formula  space group  method  result
magnesium manganese chloride (MgMn3Cl8)  R-3m, #166  HSE  theoretical direct band gap 4.84 eV
radium actinium copper telluride (RaAcCuTe3)  Cmcm, #63  r²SCAN+rVV10  minimum copper–tellurium bond distance d_min 2.66 Å; minimum actinium–tellurium bond distance d_min 3.22 Å; minimum radium–tellurium bond distance d_min 3.57 Å
titanium niobium carbide (Ti3Nb2C4)  C2/m, #12  r²SCAN  Im ε_inter at ħω = 3 eV 15; Im ε_inter at ħω = 5 eV 10
hilgardite-type Pb2B5O9I  -  r²SCAN  b-axis hole effective mass 0.60 m0; hole effective mass along the c axis 9.7 m0; m_h* (∥ a) 14 m0